Computed values

Within rev-vdW-DF2, ordered In0.5Ga1.5Te5 (Cm) is found to have a formation energy of -0.2 eV/atom.
Within MACE-MPA-0 (machine-learned potential), Sc3GeS2 (P-3m1) is found to have a formation energy of -1.5 eV/atom.
Within BEEF-vdW, ZrNbSn2Te2Se6 (Pm) (remark: doubtful: it includes the strain energy of another functional's geometry) is found to have a formation energy of -0.6 eV/atom.
Within DFT-PBEsol, Fe5Ag3PtNi (Pmm2) is found to have a formation energy of 0.2 eV/atom.
Within PET-OMat-S+D3(BJ) (machine-learned potential), Hf3S5Te (P31m) is found to have a formation energy of -1.5 eV/atom.
ordered Mg2Sn0.5Ge0.5O4 (Cm) was studied in DFT-PBEsol, where its formation energy equals -2.3 eV/atom.
Within DFT (r2SCAN), In3Al2PAs4 (Imm2) is found to have a formation energy of -0.5 eV/atom.
V3NiPt (Cmcm) was studied in optB88-vdW (remark: doubtful: it includes the strain energy of another functional's geometry), where its formation energy equals -0.3 eV/atom.
YBiSb4O8BrCl (I4mm) was studied in DFT (r2SCAN), where its formation energy equals -1.8 eV/atom.
Within DFT (r2SCAN), Hf3ZnO (Cmcm) is found to have a formation energy of -1.2 eV/atom.
PdNi3GeSi (P3m1) was studied in AM05 (remark: doubtful: it includes the strain energy of another functional's geometry), where its formation energy equals -0.5 eV/atom.
ordered Hf0.5Zr0.5S1.5Se0.5 (C2/m) was studied in r²SCAN+rVV10 (remark: doubtful: it includes the strain energy of another functional's geometry), where its formation energy equals -1.8 eV/atom.
alpha-PbO2-type GeO2 was studied in TM, where its formation energy equals -1.8 eV/atom. As measured, GeO2 (phase not stated) has a formation enthalpy of -131.7 kcal/mol (298 K).
Within TM, IrAl2 (P-62m) (remark: doubtful: it includes the strain energy of another functional's geometry) is found to have a formation energy of -0.7 eV/atom.
Cd4ZnS4Se (R3m) was studied in DFT-PBEsol, where its formation energy equals -0.7 eV/atom.
Within DFT (r2SCAN), ZrPtSi (P63mc) is found to have a formation energy of -1.1 eV/atom.
Within DFT (r2SCAN), CoFCl (P21/m) (remark: doubtful: it includes the strain energy of another functional's geometry) is found to have a formation energy of -1.6 eV/atom.
ordered W0.5Mo0.5SSe (Pmc21) was studied in PET-OMat-S+D3(BJ) (machine-learned potential), where its formation energy equals -0.8 eV/atom.
HfPt2Au (P4/mmm) was studied in DFT (LDA) (remark: doubtful: it includes the strain energy of another functional's geometry), where its formation energy equals -0.8 eV/atom.
CeAu4Zn2 (I4/mmm) was studied in DFT (r2SCAN), where its formation energy equals -0.5 eV/atom.
Within DFT-PBEsol, ordered Sn0.5Si2.5C (Pmm2) is found to have a formation energy of 0.4 eV/atom.
Within WC, CsIBr2 (R-3m) (remark: doubtful: it includes the strain energy of another functional's geometry) is found to have a formation energy of -1.2 eV/atom.
Hf2Ti4SiGeO16 (Immm) was studied in LAK (remark: doubtful: it includes the strain energy of another functional's geometry), where its formation energy equals -3.2 eV/atom.
Within DFT (LDA), SrBe2N2 (I4/mcm) (remark: doubtful: it includes the strain energy of another functional's geometry) is found to have a formation energy of -1.3 eV/atom.
Within SevenNet-l3i5+D3(BJ) (machine-learned potential), a free-standing 2D crystal of In2Te3 (P1) (1 layer) is found to have a formation energy of -0.2 eV/atom.
HfO2 (Pbcn) was studied in DFT (r2SCAN), where its formation energy equals -3.9 eV/atom. When HfO2 (monoclinic, P21/c) is measured, the formation enthalpy is -1113 kJ/mol (298 K).
Within DFT-PBEsol, ordered Mg0.25Cd0.5Hg0.25Te (P3m1) is found to have a formation energy of -0.4 eV/atom.
Ti4TaRu3Al2 (P4mm) was studied in PET-MAD-S 1.6 (machine-learned potential) (remark: doubtful: it relaxed to a cell whose proportions differ from the given one's by over 8%), where its formation energy equals -0.5 eV/atom.
Within DFT (LDA), ordered Bi2S1.5Se1.5 (Pmc21) (remark: doubtful: it includes the strain energy of another functional's geometry) is found to have a formation energy of -0.3 eV/atom.
Ta2TiNb3Mo10 (Amm2) was studied in DFT-PBEsol, where its formation energy equals -0.1 eV/atom.
Within PET-OMat-S (machine-learned potential), BaIn3Bi2 (C2/m) is found to have a formation energy of -0.3 eV/atom.
Within mBEEF, Y2VAsO8 (I-4m2) is found to have a formation energy of -3.0 eV/atom.